monoclinic K2Li2PbO4 in No. 12, neutral F_{i}, supercell of 27 atoms by DFT (PBEsol) → net spin magnetic moment per cell 1 μ_B, largest single-site spin moment (m_max) 0.548 μ_B
orthorhombic InGa3P3As in No. 38, neutral Vac_{As}, supercell of 32 atoms by DFT (PBEsol) (remark: doubtful: the moment doesn't fit the electron count, so bands are partly filled on this k-mesh) → net spin magnetic moment per cell 0.575 μ_B, largest single-site spin moment (m_max) 0.052 μ_B
rhombohedral BaHfS3 in No. 167, neutral Vac_{Ba}, supercell of 30 atoms by r2SCAN meta-GGA (remark: doubtful: the moment doesn't fit the electron count, so bands are partly filled on this k-mesh) → net spin magnetic moment per cell 1.821 μ_B, largest single-site spin moment (m_max) 0.261 μ_B
Mg4CdZnS6 in P2/m, Ag substituting for Cd, 1 in 4 by DFT-LDA (remark: doubtful) → net spin magnetic moment per cell 0.003 μ_B, largest single-site spin moment (m_max) 0.000 μ_B
trigonal UV2O6 in No. 162, Nb_{V}, x_Nb = 16.7% by r2SCAN meta-GGA → net spin magnetic moment per cell 12 μ_B, largest single-site spin moment (m_max) 1.254 μ_B
cubic NaMoTl2F6 in No. 225, Zn_{Tl}, 1/8 substitution by DFT (PBEsol) → net spin magnetic moment per cell 11 μ_B, largest single-site spin moment (m_max) 1.717 μ_B
chalcopyrite CuBSe2, Ga_{Cu}, 1/8 substitution by OFR2 → net spin magnetic moment per cell 0.072 μ_B, largest single-site spin moment (m_max) 0.018 μ_B
K2CdSn in Cmcm, Bi substituting for Sn, 1 in 8 by r2SCAN meta-GGA (remark: doubtful) → net spin magnetic moment per cell 0.247 μ_B, largest single-site spin moment (m_max) 0.014 μ_B
keatite (SiO2) in P43212, Ga substituting for Si (site 1 of 2), 1 in 12 by PBEsol+D3(BJ) → net spin magnetic moment per cell 1 μ_B, largest single-site spin moment (m_max) 0.097 μ_B
orthorhombic Bi3AsS6 in No. 36, Sb_{S} (next to 1 As and 3 Bi), 1/24 substitution by DFT (PBEsol) (remark: doubtful) → net spin magnetic moment per cell 0.233 μ_B, largest single-site spin moment (m_max) 0.048 μ_B
trigonal In2Al2NP3 in No. 156, neutral Vac_{N}, supercell of 32 atoms by DFT-LDA (remark: doubtful) → net spin magnetic moment per cell 0.117 μ_B, largest single-site spin moment (m_max) 0.008 μ_B
trigonal Ba3SrNb2O9 in No. 164, Lu_{Nb}, 1/4 substitution by DFT-LDA → net spin magnetic moment per cell 1.995 μ_B, largest single-site spin moment (m_max) 0.500 μ_B